Computed values

[HSE06] Y3BiO7 (Cmcm, orthorhombic): net magnetization = 0.0 μB/atom
[the study of a defect (r2SCAN+rVV10, along one configuration coordinate)] BiW2Se4Br3 (P312, trigonal), As_{Se} center: acceptor emission bandwidth at RT = 0.16 eV
[r²SCAN] Cd2Cr3IrS8 (P4332): maximum local moment m_max = 2.79 μB, μ_0M_s = 0.39 T, E(lowest non-FM order) − E(FM) = 3 meV per magnetic atom
[r²SCAN] Li3As4O12 (C2/m): cell volume per atom = 10 A^3/atom
[r²SCAN] Nb10Si6P (P-31m), no spin: ΔHf = -0.8 eV atom⁻¹
[r2SCAN+rVV10] Ba2NiH4 (Pnma, orthorhombic): ρ_calc = 5.21 g/cm^3, signed distance to the hull of all other phases (positive above) = -4 meV atom⁻¹, cohesive energy of the solid = 3.24 eV atom⁻¹
[r2SCAN+rVV10] Sn2Se3 (C2/m, monoclinic), (201)-oriented surface: specific surface energy = 0.2 J/m^2
[r²SCAN] Pd20Te7 (R-3, rhombohedral), H_{i} center: H–host binding energy for a single guest atom = -0.22 eV, effective volume of one added hydrogen atom = 5.9 Å³, change in total cell magnetisation on addition of one hydrogen atom = 0.00 μB
[RPBE] Hf2GeSi (Pmma), (001) surface, slab: large: adsorption energy of CO calculated with the RPBE functional = -0.92 eV
[r²SCAN] Co28Ni (I-43m, cubic), Cu as a dilute alloying solute: solution enthalpy ΔH_sol of copper = 0.20 eV, E_sol(Cu) at the solubility limit = 0.20 eV, relaxation volume of the Cu solute = 1.1 Å³, enthalpy of solution at saturation relative to that from the pure element = 0.00 eV
[r²SCAN] Sr2ScNbO6 (P21/c, monoclinic): elastic shear modulus = 89 GPa, Young modulus = 225 GPa
[r²SCAN] Pt2CoGa (P2/m): cell volume per atom = 14 A^3/atom
[the study of adsorption in HSE06+D4 (starting from r2SCAN's structures)] RbNaNiAs2 (Cmcm), (110) surface, slab: large: E_ads of CO (HSE06+D4) = -0.33 eV
[r²SCAN] LaNi3Ge3 (C2/m, monoclinic), (113)-oriented surface (remark: on (113), O next to La, H to Ge and La): dissociation barrier of adsorbed H2O (r2SCAN) = 0.53 eV, r2SCAN transition-state energy for H2O dissociation = -0.3 eV, H2O dissociated-state energy with the fragments next to each other (r2SCAN meta-GGA) = -0.78 eV
[r²SCAN] Fe2Cu2Si (Cmcm): cell volume per atom = 11 A^3/atom
[r2SCAN+rVV10] LiGa2Al3Te2Se6 (C2): calculated direct gap Eg^dir = 1.94 eV
[r²SCAN] Mg3Pt3Au2B (Pmc21, orthorhombic): elastic shear modulus = 40 GPa, Young modulus = 109 GPa
[r2SCAN+rVV10] PbZn5BeIn8Se20 (I-4, tetragonal): cell volume per atom = 26 A^3/atom
[r2SCANh] anti-bixbyite Mg3N2: ΔHf = -0.9 eV atom⁻¹; vs experiment: formation enthalpy -110.24 kcal/mol (298.15 K)
[r2SCAN+U] HgTiO3 (R-3): ΔHf = -2.1 eV atom⁻¹
[r²SCAN] Ta5Sb4 (I4/m, tetragonal), (110)-oriented surface (remark: on (110), with the saddle 0.02 eV below the gas): dissociative adsorption barrier of gas-phase H2 (r2SCAN) = 0 eV
[r²SCAN] LaCoGe (P4/nmm, tetragonal), no spin: ΔHf = -0.5 eV atom⁻¹
[r2SCAN+D4] LuI2 (P-3m1, trigonal): K0 = 19 GPa
[r2SCAN+rVV10] Cd8TeS15 (R3, rhombohedral): ρ_calc = 4.83 g/cm^3, signed distance to the hull of all other phases (positive above) = 48 meV atom⁻¹, cohesive energy of the solid = 2.95 eV atom⁻¹
[r2SCAN+rVV10] AgCuBeSiTe4 (I-4, tetragonal), (101)-oriented surface (remark: may be polar): specific surface energy = 0.5 J/m^2
[r2SCAN+rVV10] Li2Ca9Sn3O4 (Cmmm, orthorhombic), (001)-oriented surface: specific surface energy = 1.0 J/m^2
[r2SCAN+U] RbK6Mo3O13 (P-1, triclinic), (100)-oriented surface: ΔE_H* (anion site) = -2.78 eV
[r²SCAN] Co2OsAl3 (P-3m1, trigonal): ρ_calc = 8.88 g/cm^3, signed distance to the hull of all other phases (positive above) = 7 meV atom⁻¹, cohesive energy of the solid = 5.23 eV atom⁻¹, N(EF) = 0.20 per eV per atom
[HSE06] RaGeO3 (R-3m, rhombohedral): calculated energy band gap = 3.2 eV
[r²SCAN] Cd3Zn7Al4Se15 (P1, triclinic), no spin: ρ_calc = 4.83 g/cm^3, cohesive energy of the solid = 3.12 eV atom⁻¹
[r²SCAN] YBiO4 (P2/c): cell volume per atom = 13 A^3/atom
[r²SCAN] Zr4PtC3 (P63/mmc, hexagonal): net magnetization = 0.0 μB/atom